First-principles data

[rev-vdW-DF2//r2SCAN+rVV10] non-crystalline HfO2 with 6.7 surface OH groups per square nanometer, reaction O-H* + Hf(MeCp)2Me2 → O-Hf(MeCp)2Me* + CH4 (Hf(MeCp)2Me2 = dimethylbis(methylcyclopentadienyl)hafnium) at a full inhibitor layer of acetylacetone (enol) (bound by Hacac + OH* → C5H7O2* + H2O; 3.3 per nm²), less one molecule per cell,, 1.19 nm² surface unit cell (remark: not checked against measurements; a surface atom is drawn up, over an unknown barrier; one patch of a glass that a learned potential made): reaction energy from the separated reactants to the adsorbed products = -0.98 eV, overall reaction energy, separated reactants to separated products = -0.92 eV